Calculated properties

(101)-oriented alpha-cristobalite SiO₂ with a silanol number of 4.9 OH/nm2 (all single silanols), reaction O-GeMe3* + H → O-GeMe2* + CH4 (ligand's removal by a hydrogen atom; following O-H* + GeMe4 → O-GeMe3* + CH4; the grafted Ge is bonded to one O of the surface), calculated in a cell of 1.63 square nanometers by r2SCAN+rVV10 → zero-point correction to the activation barrier (from the adsorbed state) 0.05 eV, zero-point correction to the transition-state energy (relative to the separated reactants) 0.09 eV, zero-point correction to the adsorption energy before reaction 0.04 eV, zero-point correction to the reaction energy (from the separated reactants to the separated products) 0.20 eV